DFT results

GeH(GeH3)F–H in an aqueous environment, prior to attack on the bond marked by the dash by B3LYP-D4/C-PCM → Ge-H distance (bond to the leaving group) 1.540 Å
GaN(0001) with 7.6 × 10¹⁴ HF/cm² adsorbed on an initial termination of 75% Ga–OH and 25% Ga–H2O, surface area of 1.05 nm² per cell by r2SCAN+rVV10 (remark: a rebuilt layer, which a real surface needn't reach; the polar slab has an unscreened field; the starting surface has a lower form) → mean Bader charge (added F bonded to 1 Ga) -0.77 e, mean F-Ga bond length (added F bonded to 1 Ga) 1.841 Å
α-Al2O3 (R-3c), interstitial Zn by r2SCAN with HSE06 band edges (remark: a lower state may be missing; a further charge may be stable) → highest stable charge 2 e, lowest stable charge -2 e
bromellite (BeO), B on the O site (B_{O}) by HSE06 (remark: this charge state isn't settled) → distance from the B atom to its nearest neighbour, O (charge +5) 1.44 Å, displacement of the B atom from the lattice site (charge +5) 2.58 Å, distance from the B atom to its nearest neighbour, O (charge +3) 1.45 Å, displacement of the B atom from the lattice site (charge +3) 1.05 Å, distance from the B atom to its nearest neighbour, O (charge +2) 1.41 Å, displacement of the B atom from the lattice site (charge +2) 0.72 Å
gaseous TaCl4(OSiMe3), name: tetrachloro(trimethylsiloxo)tantalum by r2SCAN-D4//ωB97X-D3(BJ) (remark: not checked against measurements) → vertical ionization energy 9.69 eV, adiabatic ionization energy (the cation is in loosely held pieces) 9.10 eV, vertical electron affinity 1.58 eV, adiabatic electron affinity 1.90 eV, anion vertical detachment energy 2.24 eV
aqueous cleavage of the Hf-N bond of Hf(NH2)3-NHHf(NH2)3 (a cluster model of a nitrogen-rich nitride of Hf) by H2O2 (keeping its O-O bond), plus 3 explicit H2O, etchant conc. 1 M, route beginning with attachment of the incoming group to the metal by ωB97M-V/SMD//B3LYP-D4 (remark: this method missed its lab check; rough, as its top isn't a saddle; the metal has fewer neighbors than in many solids, so may react far more easily than its film; the metal may hold too few waters; ωB97M-V's barriers on metals are below measured ones; forms with a further bridge, which can be much lower, were left out) → Gibbs energy barrier at 25 °C (largest rise from the reactants or any minimum reached first, even off the path) 49.8 kJ/mol, log10 of the Eyring rate per bond in s⁻¹ (25 °C, 1 mol/L of etchant) 4.1
amorphous mixed oxide of indium, gallium and zinc in the atomic proportions 4:2:3, O atom (bonded to 2 In and 1 Ga; 2.64 Å from the defect) at interstitial H (charge -1; as a hydroxyl; nearest metals In at 2.6 Å, In at 2.7 Å, In at 3.0 Å, Zn at 3.0 Å and In at 3.2 Å) by r2SCAN (remark: not checked against measurements; a learned potential made the glass; metals trap two of the electrons, and in HSE06 such forms are almost never as stable as charge +1; without the cell's charged background, about 0.2 eV higher per unit of positive charge; with the core hole its sign may differ) → initial-state O 1s binding-energy shift (relative to its element's mean in the defect-free film) -0.26 eV, initial-state O 1s binding-energy shift (relative to the same atom without the defect) 0.10 eV
amorphous indium zinc oxide with an atomic In:Zn ratio of 1:2, In atom (neighbours O at 2.06, 2.08, 2.14, 2.19 and 2.20 Å; nearest metal In at 3.19 Å; 2.48 Å from the defect) at interstitial H (charge 0; as H on metal; nearest metals Zn at 1.7 Å, In at 2.1 Å, In at 2.5 Å, Zn at 2.9 Å and Zn at 3.0 Å) by LAK on r2SCAN geometries (remark: a learned potential made the glass; the structure isn't a minimum in HSE06; this form is never the stable one in HSE06) → net s spin on the atom (in its PAW sphere) -0.002 electrons, net p spin on the atom (in its PAW sphere) -0.002 electrons, net d spin on the atom (in its PAW sphere) 0.001 electrons
Si(100)-(2×1), with one Cl on each dimer atom, etch step (*Si)GeCl3 → *SiCl + GeCl2(g) (GeCl2 leaving; once the site has reacted with 2 Cl2; Ge in place of the reacting Si atom), 1.18 nm² cell by transition-state theory on RPBE//r2SCAN+rVV10 (remark: r2SCAN+rVV10 missed its lab check on barriers; includes the strain of a crowded layer) → log10 of the rate constant of crossing the barrier in s⁻¹ (from an intermediate, 25 °C) 6.2, log10 of the rate constant of crossing the barrier in s⁻¹ (from an intermediate, 250 °C) 9.0, log10 of the rate constant of crossing the barrier in s⁻¹ (from an intermediate, 600 °C) 10.5
gas-phase dissociation TiCp2 → TiCp + Cp by r2SCAN-D4//ωB97X-D3(BJ) (remark: not checked against measurements; a ground state's spin is unsure) → bond dissociation energy at 0 K 4.68 eV
a shorted capacitor of polar (Pca21) Hf0.5Zr0.5O2 (001) between Mo(110) electrodes, 8 cation planes thick, ordered alloy, bcc Mo strained to fit the film, abrupt single-domain model, polarization counted from cubic fluorite, with 1/2 O removed and 1/2 N added for each outermost cation at its top interface, polarized toward the top interface by TASK on r2SCAN+rVV10 geometries (remark: the same calculation in HSE06 missed its lab check) → electron barrier (interface that the polarization points away from) 1.94 eV, electron barrier (interface that the polarization points toward) 1.65 eV, hole barrier (interface that the polarization points away from) 3.42 eV, hole barrier (interface that the polarization points toward) 3.70 eV
nitrogen adatom on a free-standing trigonal-prismatic (2H) MoTe2 monolayer by r2SCAN+rVV10 (remark: the same atoms are lower as another defect; not checked against measurements) → binding energy of the free neutral atom to the sheet (positive if bound) 0.85 eV
monoclinic HfO2 (P21/c), Si on Hf's site next to interstitial N, charge +3, C1 symmetry, local vibrational mode: the 4th highest of 4 by r2SCAN (remark: its lab check passed, but had no case like this; may lie within the host's longitudinal optical band) → isotope shift of the harmonic wavenumber (¹⁵N in place of ¹⁴N at the defect's N) -1.7 cm-1
[Au(H2O)4]³⁺(aq) + C2H2N3⁻(aq) ⇌ [Au(C2H3N3)(OH)(H2O)2]²⁺(aq) + H2O, ligand, in any protonation state: 1,2,4-triazole by r2SCAN-D4/SMD//B3LYP-D4 with no outer waters (remark: the same calculation in ωB97M-V/SMD missed its lab check; the method's mean absolute error on like measurements is 8.8 log units) → log10 of the binding constant at 25 °C 48.0
amorphous In-Ga-Zn oxide (In:Ga:Zn = 2:2:1), Zn atom (bonded to 4 O at 1.95 to 2.04 Å), defect-free, quenched sample 4 by r2SCAN (remark: such values missed their lab check; a learned potential made the glass) → quadrupole coupling C_Q of ⁶⁷Zn -4.4 MHz, field-gradient asymmetry η 0.81
InTe (Fm-3m), after r2SCAN structural relaxation by LAK + Boltzmann transport with a constant mean free path (remark: not checked against measurements; without dispersion, so weakly bound layers or chains may lie too far apart) → transverse orbital magnetoresistance Δρ/ρ (averaged over three axes, with field times mean free path at 100 T nm) 0.083 %, transverse orbital magnetoresistance Δρ/ρ (averaged over three axes, with field times mean free path at 1000 T nm) 3.8 %, longitudinal orbital magnetoresistance Δρ/ρ (averaged over three axes, with field times mean free path at 100 T nm) 0.023 %, longitudinal orbital magnetoresistance Δρ/ρ (averaged over three axes, with field times mean free path at 1000 T nm) 1.5 %